Simulation summary

Task: estimate the PBEsol result for PtTeSe (space group P3m1, #156) (remark: doubtful: it relaxed to a cell whose proportions differ from the given one's by over 8%).
Answer: ρλ perpendicular to the c-axis 19.43 10⁻¹⁶ Ω m² and ρ × λ parallel to the c axis 21.64 10⁻¹⁶ Ω m²

Q: What does PBEsol give for Sc$_2$CuZn$_3$ (space group R$\bar{3}$m, #166)?
A: The ρλ perpendicular to the c-axis is 11.77 10⁻¹⁶ Ω m², the ρ × λ parallel to the c axis is 12.71 10⁻¹⁶ Ω m², the Poisson's ratio (Hill) is 0.269, the longitudinal wave velocity of the polycrystalline aggregate is 5.283 km/s, the shear sound speed (polycrystalline) is 2.969 km/s and the Debye temperature Θ$_D$ from the average sound velocity is 392.5 K.

Task: estimate the PBEsol result for Pd$_2$Au$_2$Al (space group I4/mmm, #139).
Answer: ρλ perpendicular to the c-axis 10.79 10⁻¹⁶ Ω m², ρ × λ parallel to the c axis 12.18 10⁻¹⁶ Ω m², Poisson's ratio (Hill) 0.403, longitudinal wave velocity of the polycrystalline aggregate 4.050 km/s, shear sound speed (polycrystalline) 1.633 km/s and Debye temperature Θ$_D$ from the average sound velocity 222.0 K

Task: estimate the PBEsol result for LaYGa$_2$Zn$_2$ (space group P$\bar{3}$m1, #164).
Answer: ρλ perpendicular to the c-axis 15.52 10⁻¹⁶ Ω m², ρ × λ parallel to the c axis 35.47 10⁻¹⁶ Ω m², Poisson's ratio (Hill) 0.214, longitudinal wave velocity of the polycrystalline aggregate 4.726 km/s, shear sound speed (polycrystalline) 2.852 km/s and Debye temperature Θ$_D$ from the average sound velocity 340.8 K

Task: estimate the r2SCAN result for BaCa$_2$Zn (space group P4/mmm, #123).
Answer: ρλ perpendicular to the c-axis 18.86 10⁻¹⁶ Ω m² and ρ × λ parallel to the c axis 22.80 10⁻¹⁶ Ω m²

Q: What does PBEsol give for LaTiNiAs$_2$ (space group I$\bar{4}$m2, #119)?
A: The ρλ perpendicular to the c-axis is 16.17 10⁻¹⁶ Ω m², the ρ × λ parallel to the c axis is 19.59 10⁻¹⁶ Ω m², the Poisson's ratio (Hill) is 0.319, the longitudinal wave velocity of the polycrystalline aggregate is 4.685 km/s, the shear sound speed (polycrystalline) is 2.414 km/s and the Debye temperature Θ$_D$ from the average sound velocity is 303.1 K.

Task: estimate the r2SCAN result for Y$_2$SbTe (space group P4/mmm, #123).
Answer: ρλ perpendicular to the c-axis 19.74 10⁻¹⁶ Ω m² and ρ × λ parallel to the c axis 20.43 10⁻¹⁶ Ω m²

Task: estimate the PBEsol result for V$_3$MoRu$_2$ (space group P4/mmm, #123).
Answer: ρλ perpendicular to the c-axis 9.388 10⁻¹⁶ Ω m², ρ × λ parallel to the c axis 13.71 10⁻¹⁶ Ω m², Poisson's ratio (Hill) 0.319, longitudinal wave velocity of the polycrystalline aggregate 6.639 km/s, shear sound speed (polycrystalline) 3.421 km/s and Debye temperature Θ$_D$ from the average sound velocity 480.0 K

Task: estimate the PBEsol result for YZnNiGe$_2$ (space group I$\bar{4}$m2, #119).
Answer: ρλ perpendicular to the c-axis 19.49 10⁻¹⁶ Ω m², ρ × λ parallel to the c axis 25.49 10⁻¹⁶ Ω m², Poisson's ratio (Hill) 0.286, longitudinal wave velocity of the polycrystalline aggregate 5.106 km/s, shear sound speed (polycrystalline) 2.796 km/s and Debye temperature Θ$_D$ from the average sound velocity 365.3 K

Q: What does PBEsol give for LaCuAlSi$_2$ (space group I$\bar{4}$m2, #119)?
A: The ρλ perpendicular to the c-axis is 20.30 10⁻¹⁶ Ω m², the ρ × λ parallel to the c axis is 8.250 10⁻¹⁶ Ω m², the Poisson's ratio (Hill) is 0.302, the longitudinal wave velocity of the polycrystalline aggregate is 5.513 km/s, the shear sound speed (polycrystalline) is 2.939 km/s and the Debye temperature Θ$_D$ from the average sound velocity is 375.2 K.

Task: estimate the r2SCAN result for La$_2$PTe (space group P4/mmm, #123) (on the lattice of La2AsTe).
Answer: ρλ perpendicular to the c-axis 21.34 10⁻¹⁶ Ω m² and ρ × λ parallel to the c axis 23.23 10⁻¹⁶ Ω m²

Task: estimate the r²SCAN+SOC result for VAu (space group P4/mmm, #123) (on the lattice of VPt).
Answer: ρλ perpendicular to the c-axis 5.299 10⁻¹⁶ Ω m² and ρ × λ parallel to the c axis 9.218 10⁻¹⁶ Ω m²

Task: estimate the r2SCAN result for TiRu2Sb (space group P4/mmm).
Answer: ρλ perpendicular to the c-axis 25.73 10⁻¹⁶ Ω m² and ρ × λ parallel to the c axis 9.403 10⁻¹⁶ Ω m²

Q: What does PBEsol give for BaLuTe$_2$ (space group P4/mmm, #123) (on the lattice of BaLaTe2)?
A: The ρλ perpendicular to the c-axis is 20.20 10⁻¹⁶ Ω m² and the ρ × λ parallel to the c axis is 22.40 10⁻¹⁶ Ω m².

Task: estimate the PBEsol result for Mg$_4$RhAu (space group P4/mmm, #123).
Answer: ρλ perpendicular to the c-axis 14.85 10⁻¹⁶ Ω m², ρ × λ parallel to the c axis 17.11 10⁻¹⁶ Ω m², Poisson's ratio (Hill) 0.264, longitudinal wave velocity of the polycrystalline aggregate 4.400 km/s, shear sound speed (polycrystalline) 2.490 km/s and Debye temperature Θ$_D$ from the average sound velocity 317.3 K

Q: What does PBEsol give for RhAg (space group P$\bar{3}$m1, #164) (on the lattice of RhPd)?
A: The ρλ perpendicular to the c-axis is 6.688 10⁻¹⁶ Ω m² and the ρ × λ parallel to the c axis is 11.09 10⁻¹⁶ Ω m².

Task: estimate the r2SCAN result for LaO$_2$ (space group I4/mmm, #139) (on the lattice of LaN2).
Answer: ρλ perpendicular to the c-axis 741.8 10⁻¹⁶ Ω m² and ρ × λ parallel to the c axis 4.538 10⁻¹⁶ Ω m²

Q: What does r2SCAN give for CaPt$_2$Sn (space group P4/mmm, #123)?
A: The ρλ perpendicular to the c-axis is 12.61 10⁻¹⁶ Ω m² and the ρ × λ parallel to the c axis is 8.549 10⁻¹⁶ Ω m².

Task: estimate the r2SCAN result for NiSn (space group P6$_3$/mmc, #194).
Answer: ρλ perpendicular to the c-axis 7.030 10⁻¹⁶ Ω m² and ρ × λ parallel to the c axis 14.16 10⁻¹⁶ Ω m²

Task: estimate the PBEsol result for CaPdAs (space group P$\bar{6}$m2, #187).
Answer: ρλ perpendicular to the c-axis 12.01 10⁻¹⁶ Ω m² and ρ × λ parallel to the c axis 17.31 10⁻¹⁶ Ω m²

Task: estimate the r2SCAN result for TiRh$_2$Li (space group P4/mmm, #123) (on the lattice of TiRh2Zn).
Answer: ρλ perpendicular to the c-axis 11.57 10⁻¹⁶ Ω m²

Q: What does r2SCAN give for ZrRhPdAl (space group I$\bar{4}$m2, #119)?
A: The ρλ perpendicular to the c-axis is 55.67 10⁻¹⁶ Ω m² and the ρ × λ parallel to the c axis is 29.23 10⁻¹⁶ Ω m².

Q: What does r2SCAN give for YScSe2 (space group R-3m)?
A: The ρλ perpendicular to the c-axis is 11.16 10⁻¹⁶ Ω m² and the ρ × λ parallel to the c axis is 11.00 10⁻¹⁶ Ω m².

Q: What does PBEsol give for Mg$_2$Y$_3$Al (space group P$\bar{3}$m1, #164)?
A: The ρλ perpendicular to the c-axis is 16.65 10⁻¹⁶ Ω m², the ρ × λ parallel to the c axis is 16.95 10⁻¹⁶ Ω m², the Poisson's ratio (Hill) is 0.252, the longitudinal wave velocity of the polycrystalline aggregate is 4.950 km/s, the shear sound speed (polycrystalline) is 2.851 km/s and the Debye temperature Θ$_D$ from the average sound velocity is 322.3 K.